{"compound": "F9Ga2In", "space_group": "P321", "method": "r²SCAN", "static dielectric constant κ": 5.9}
{"compound": "F2NbS2", "space_group": "P-1", "method": "r2SCAN and r2SCAN+rVV10", "static dielectric constant κ": 6.4}
{"compound": "O6PdTeY", "space_group": "P-31c", "method": "r2SCAN and HSE06", "static dielectric constant κ": 12.9}
{"compound": "SeTe", "space_group": "P1", "method": "r2SCAN and r2SCAN+rVV10", "static dielectric constant κ": 24.1}
{"compound": "Cu4ZrSe4", "space_group": "I-42m", "method": "r²SCAN", "static dielectric constant κ": 9.7}
{"compound": "Dy3FO12Se4", "space_group": "P63mc", "method": "r²SCAN", "remark": "has imaginary modes", "static dielectric constant κ": 7.4}
{"compound": "Fe2O14P4Pd", "space_group": "P21/c", "method": "r2SCAN+U and HSE06", "static dielectric constant κ": 7.4}
{"compound": "Na2Mg(SO3)2·2H2O", "space_group": "P-1", "method": "r2SCAN and r2SCAN+rVV10", "static dielectric constant κ": 5.0}
{"compound": "HKO8P2Zn2", "space_group": "P-1", "method": "r²SCAN", "static dielectric constant κ": 5.5}
{"compound": "S2Sr3Te", "space_group": "P-3m1", "method": "r2SCAN and r2SCAN+rVV10", "static dielectric constant κ": 10.6}
{"compound": "Bi4HfNi4Zr2", "space_group": "I-42m", "method": "r²SCAN", "static dielectric constant κ": 24.5}
{"compound": "IrBiP", "space_group": "P21/c", "method": "r²SCAN", "static dielectric constant κ": 38.5}
{"compound": "BeCr2O4", "space_group": "Pnma", "method": "r2SCAN+U and HSE06", "static dielectric constant κ": 8.8}
{"compound": "FeTiTaO6", "space_group": "P42nm", "method": "r2SCAN+U and HSE06", "static dielectric constant κ": 56.9}
{"compound": "Bi6O16TiV2", "space_group": "C2", "method": "r²SCAN", "static dielectric constant κ": 40.3}
{"compound": "CrLi3O4", "space_group": "P212121", "method": "r2SCAN+U and HSE06", "static dielectric constant κ": 7.3}
{"compound": "Sr14Sn3As12", "space_group": "R3", "method": "r2SCAN and r2SCAN+rVV10", "static dielectric constant κ": 19.9}
{"compound": "Cl6PtTl2", "space_group": "Fm-3m", "method": "r2SCAN and r2SCAN+rVV10", "static dielectric constant κ": 12.7}
{"compound": "Ag6F2SSe", "space_group": "P1", "method": "r²SCAN", "static dielectric constant κ": 14.3}
{"compound": "GeMg2P4Sn", "space_group": "I-4", "method": "r²SCAN", "static dielectric constant κ": 10.7}
{"compound": "CsGa3", "space_group": "I-4m2", "method": "r²SCAN", "static dielectric constant κ": 31.3}
{"compound": "AgPPtS2", "space_group": "Cmc21", "method": "r²SCAN", "static dielectric constant κ": 17.0}
{"compound": "AlGa4Sb5", "space_group": "R3m", "method": "r2SCAN and r2SCAN+rVV10", "static dielectric constant κ": 15.2}
{"compound": "Al10Ba3O20Pt", "space_group": "C2/m", "method": "r²SCAN", "static dielectric constant κ": 9.9}
{"compound": "O8P2SrTi", "space_group": "C2/c", "method": "r²SCAN", "static dielectric constant κ": 11.9}
{"compound": "B2CoO6Sr2", "space_group": "C2/m", "method": "PBEsol+U", "static dielectric constant κ": 11.3}
{"compound": "MgAl2Te3Se", "space_group": "P1", "method": "r2SCAN and r2SCAN+rVV10", "static dielectric constant κ": 8.3}
{"compound": "NaBH4", "space_group": "P42/nmc", "method": "r²SCAN", "static dielectric constant κ": 6.7}
{"compound": "PtRuSn2Ta2", "space_group": "I-42d", "method": "r²SCAN", "static dielectric constant κ": 27.6}
{"compound": "Na(C2H5O2N)(NO3)", "space_group": "Cc", "method": "r²SCAN", "static dielectric constant κ": 5.8}
{"compound": "CeHf7O16", "space_group": "P-1", "method": "r²SCAN", "static dielectric constant κ": 19.7}
{"compound": "BeS2Zn", "space_group": "Cm", "method": "r²SCAN", "static dielectric constant κ": 8.0}